Simulation summary

Q: What does HSE06 on r2SCAN+rVV10 geometries give for antipolar orthorhombic (Pbca) Hf0.5Zr0.5O2 with Sn on 6.25% of the cation sites (clamped to the polar phase's (001) plane at +2% biaxial strain, in its own lowest orientation, one quasi-random Hf15Zr15Sn2O64 cell) (remark: not checked against measurements)?
A: The energy above the polar Pca2_1 film is -0.7 meV per formula unit.

Q: What does harmonic transition-state theory on RPBE//rev-vdW-DF2 give for the bond scission of adsorbed CH3NC(CH3)NC that gives CH2NC(CH3)NC* and H* on cobalt (0001)?
A: The base-10 logarithm of the forward reaction rate constant in s⁻¹ at 200 °C is 3.1, the base-10 logarithm of the forward reaction rate constant in s⁻¹ at 300 °C is 4.7, the base-10 logarithm of the forward reaction rate constant in s⁻¹ at 400 °C is 5.8 and the lg(k_rev/s⁻¹) at 300 °C, site-normalised, unit coverages is 8.2.